DFT results

transition-state theory on ωB97M-V//r2SCAN+rVV10 predicts that the reaction OH* + MeSO3H → O3SMe* + H2O (MeSO3H = methanesulfonic acid) on a-SiO2 (4.1 OH/nm²) (lateral cell area 1.45 nm², under 10 Pa of gas) (remark: r2SCAN+rVV10 missed its lab check on sticking probabilities; one patch of a glass that a learned potential made; the slab has a lower form) has a log10 of the net rate per site in s⁻¹ at 150 °C, for this reaction in the absence of competing ones of 3.0, a log10 of the net rate per site in s⁻¹ at 250 °C, for this reaction in the absence of competing ones of 2.1, a log10 of the net rate per site in s⁻¹ at 350 °C, for this reaction in the absence of competing ones of 1.3 and a log10 of the net rate per site in s⁻¹ at 450 °C, for this reaction in the absence of competing ones of 0.7.